compound	space group	theory	formation energy from the elements [eV atom⁻¹]
lanthanum hafnium selenide LaHfSe3	C2/m	r2SCAN+rVV10	-1.85